Computed values

P-6m2 GaSe(0001) on F-43m ZnS(111)A was studied in r2SCAN+rVV10 with HSE06 band edges, where its valence band offset ΔE<sub>v</sub> (positive if lower in ZnS) equals 1.43 eV and its conduction band offset ΔE<sub>c</sub> (positive if lower in ZnS) equals -0.198 eV.